compound & system & functional & remark & nuclear quadrupole coupling constant C_Q of ¹⁷O [MHz] & electric-field-gradient (EFG) asymmetry η \\
\hline
InGaZnO$_4$ in a low-density amorphous state at 5.24 g/cm³ & O atom (of a hydroxyl; neighbours Zn at 1.98 Å (which has 4 O), In at 2.15 Å (5 O), In at 2.31 Å (4 O); H at 0.967 Å; 0.97 Å from the defect) at interstitial H (charge -1; as a hydroxyl; nearest metals Zn at 2.5 Å, In at 2.7 Å, In at 2.7 Å, Zn at 3.1 Å and In at 3.3 Å) & HSE06 on r2SCAN geometries & such values missed their lab check; a learned potential made the glass; it may ionize in a larger cell; metals trap two of the electrons, and in HSE06 such forms are almost never as stable as charge +1; includes a lasting rearrangement of the glass & -6.70 & 0.30 \\